r2SCAN run on an O vacancy with added NH near the interface of amorphous SiO2 on amorphous InGaZnO4 (model 2), 2.3 Å into the amorphous InGaZnO4 from interface 1 (remark: one site in one model; includes a wider rearrangement of the stack; not checked against measurements) finished: binding energy (positive if bound) relative to a free NH radical (charge 0 before and after) = 5.26 eV
HISS run on O vacancy with added NH near the interface of amorphous HfO2 on amorphous In2O3, 2.4 Å into the amorphous In2O3 from interface 1 (remark: one site in one model; a lower structure may be missing; the passivant doesn't stay bonded at the defect; includes a wider rearrangement of the stack; not checked against measurements) finished: binding energy (positive if bound) relative to a free NH radical (Fermi level at the VBM of amorphous In2O3) = 5.57 eV, binding energy (positive if bound) relative to a free NH radical (Fermi level at mid-gap of amorphous In2O3) = 2.61 eV
HSE06 run on O vacancy with added NH near the interface of amorphous Al2O3 on amorphous InGaZnO4, 0.4 Å into the amorphous Al2O3 from interface 2 (remark: one site in one model; not checked against measurements) finished: binding energy (positive if bound) relative to a free NH radical (charge 0 before and after) = 5.20 eV